Simulation summary

Compound, Symmetry, Case, Functional, Result
BaSI, "C2/m, No. 12", -, HSE06 hybrid DFT, computed energy gap 2.26 eV
RbInTe, "Cmcm, No. 63", -, r2SCAN meta-GGA, volume 39.7 Å³ per atom
YP5, P21/m, (120) surface, r2SCAN meta-GGA, surface energy per unit area 0.83 J/m²
cubic antiperovskite Ca₃PN, -, -, r2SCAN meta-GGA, magnetic moment per atom 0.00 μB/atom